Calculated properties

Formula	System	Theory	Remark	Thermochemical threshold energy at 0 K [eV]
gas-phase dissociative ionization e⁻ + HfF(NMe2)3 → HfF(NMe2)2 + NMe2⁺ (rearranged) + 2 e⁻	-	ωB97M-V//ωB97X-D3(BJ)	not checked against measurements	9.88
gas-phase ion-pair formation e⁻ + Hf(OMe)4(NMe3) → Hf(OMe)4⁻ + NMe3⁺ + e⁻	-	ωB97M-V//ωB97X-D3(BJ)	not checked against measurements	9.31
gas-phase dissociative electron attachment e⁻ + NbCl4(OtBu) → NbCl4 + OtBu⁻	-	ωB97M-V//ωB97X-D3(BJ)	not checked against measurements	1.57
the gas-phase dissociative ionization e⁻ + YCl3(py) → YCl2(py) + Cl⁺ + 2 e⁻	py: pyridine	B2GP-PLYP-D3(BJ)//ωB97X-D3(BJ)	not checked against measurements	18.18
gas-phase ion-pair formation e⁻ + BBr3(NHMe2) → BBr2(NHMe2)⁺ + Br⁻ + e⁻	-	r2SCAN-D4//ωB97X-D3(BJ)	not checked against measurements	6.10
gas-phase ion-pair formation e⁻ + GaCl(NMe2)2 → GaCl(NMe2)⁻ + NMe2⁺ (rearranged) + e⁻	-	PBE0-D3(BJ)//ωB97X-D3(BJ)	not checked against measurements	6.56
the gas-phase dissociative ionization e⁻ + Mo(CO)5(thf) → Mo(CO)5 + THF⁺ + 2 e⁻	thf: tetrahydrofuran	B2GP-PLYP-D3(BJ)//ωB97X-D3(BJ)	not checked against measurements	10.58
the gas-phase ion-pair formation e⁻ + SnMe2(tBu) → SnMe2⁻ + tBu⁺ + e⁻	-	CCSD(T)//ωB97X-D3(BJ)	not checked against measurements	7.40